Calculated properties

Compound & Symmetry & System & Method & Remark & Result \\
\hline
GaAlN2 & #122 & (102) face, GaAlN2 termination above GaAlN2, from the bulk band edges & HSE06 hybrid DFT & - & IP 6.73 eV \\
GeSi3O8 & #154 & oxygen self-interstitial & r²SCAN with HSE06 band edges & - & trap level E_t − E_v (+/0) 1.39 eV; trap depth E_c − E_t (+/0) 5.58 eV; trap level E_t − E_v (0/-) 3.65 eV; trap depth E_c − E_t (0/-) 3.32 eV; trap level E_t − E_v (-/2-) 4.63 eV; trap depth E_c − E_t (-/2-) 2.34 eV \\
orthorhombic Sc2Mo3O12 & - & neutral molybdenum vacancy defect, site 4c at 0 0.98 0.25, Mo-rich & r2SCAN meta-GGA & - & defect formation energy 12.18 eV \\
Hf3ZrO8 & #2 & (10-2) face, 4 O termination above 2 O, from the bulk band edges & HSE06 hybrid DFT & - & IP 6.94 eV \\
VO & #59 & (101) face, VO termination above VO, from the bulk band edges & HSE06 hybrid DFT & - & E_vac − E_CBM -0.57 eV \\
CaV3O7 & Pnma & (100) surface, ending in Ca over 2 O, O and 2 V & r²SCAN+U & - & E_SS − E_V (filled surface states) 0.19 eV; unoccupied surface-state position below the conduction band edge 0.69 eV; directionally averaged tensile surface stress -0.3 N/m \\
alpha-CoSn3 & - & (110) face, a half layer of Sn termination above a half layer of Sn and Sn & r2SCAN meta-GGA & - & outward displacement of the outermost Sn atoms relative to the slab centre -0.29 angstrom \\
CuBSSe & #122 & random alloy & HSE06 hybrid DFT & - & calculated band gap 2.43 eV \\
Pb0.257Ba0.743Se & #225 & random alloy & r²SCAN+rVV10 & - & formation energy -1.94 eV per atom \\
hexagonal La2O3 & P-3m1 & Hf on La's site next to Si on La's site & HSE06 hybrid DFT & the host may rearrange around Hf_La–Si_La(+4) & pairing energy (> 0 is attractive) for (Hf_La–Si_La) (q = +4) from Hf_La (q = +1) + Si_La (q = +1) + 2 h⁺ 0.68 eV \\
AgInGeTe4 & #82 & tin at the indium position & r²SCAN+rVV10 with HSE06 band edges & - & zero-phonon line for hole capture in charge state 0 0.84 eV; d_FC (hole capture, initial charge state 0) 0.30 eV; mean phonon energy ħω for hole capture at q = 0 12 meV; lower bound on the Huang–Rhys factor S for hole capture in charge state 0 25.3; classical NMP hole-capture barrier (initial charge state 0) 0.24 eV; PL band maximum ħω_max for radiative capture of a VBM hole in charge state 0 0.54 eV \\
HfZrO4 & #109 & (110) face, 2 O termination above HfZr & r2SCAN meta-GGA & - & directionally averaged tensile surface stress 0.7 N/m \\
Ta14AuS2 & #148 & (10-11) face, a half layer of Au termination above Ta & r2SCAN meta-GGA & - & WF 4.03 eV \\
SrBe3O4 & #190 & oxygen self-interstitial & r²SCAN with HSE06 band edges & - & trap level E_t − E_v (+/0) 0.34 eV; trap depth E_c − E_t (+/0) 5.38 eV; trap level E_t − E_v (0/-) 1.94 eV; trap depth E_c − E_t (0/-) 3.79 eV; trap level E_t − E_v (-/2-) 2.21 eV; trap depth E_c − E_t (-/2-) 3.52 eV \\
antiperovskite La3AlC & - & (111) face, a half layer of C termination above La3Al & r2SCAN meta-GGA & - & WF 2.84 eV \\
CuInHfS4 & Imma & Al on Hf's site, in the growth that favours it most & r²SCAN with HSE06 band edges & - & formation energy E_f of the defect with charge 0 for a Fermi level at the top of the valence band 1.10 eV; formation energy E_f of the defect with charge -1 for a Fermi level at the top of the valence band 1.12 eV \\
YP5O14 & #15 & yttrium vacancy defect, site 4e at 0 0.47 0.25 & HSE06 hybrid DFT & further charges may be stable & trap level E_t − E_v (2-/3-) 3.07 eV; trap depth E_c − E_t (2-/3-) 4.42 eV \\
CaSeO3 & P21/c & (001) surface, ending in O over Ca & r2SCAN meta-GGA & - & outward displacement of the outermost O atoms relative to the slab centre 0.08 angstrom \\
Ag3F8 & #14 & (010) face, F termination above Ag and F & r2SCAN meta-GGA & - & E_surf 0.39 J m⁻² \\
AgPbAsS3 & P21/c & interstitial H & r²SCAN with HSE06 band edges & - & trap level E_t − E_v (+/-) 1.34 eV; trap depth E_c − E_t (+/-) 0.74 eV \\
Sr2CuGaO3S & #129 & (101) face, O termination above Ga, from the bulk band edges & r2SCAN meta-GGA & - & IP 3.94 eV \\
Y12Ni6Sn & #204 & (110) face, a half layer of Sn termination above YNi & r2SCAN meta-GGA & - & WF 3.51 eV \\
BaPt2S3 & #92 & hydrogen in an interstitial position, in the growth that favours it most & r²SCAN with HSE06 band edges & - & formation energy E_f of the defect with charge +1 for a Fermi level at the top of the valence band 0.55 eV; formation energy E_f of the defect with charge 0 for a Fermi level at the top of the valence band 1.80 eV; formation energy E_f of the defect with charge -1 for a Fermi level at the top of the valence band 3.13 eV \\
Cd3ZnTe4 & #121 & hydrogen in an interstitial position, in the growth that favours it most & r²SCAN+rVV10 with HSE06 band edges & - & formation energy E_f of the defect with charge +1 for a Fermi level at the top of the valence band 1.11 eV; formation energy E_f of the defect with charge -1 for a Fermi level at the top of the valence band 3.14 eV \\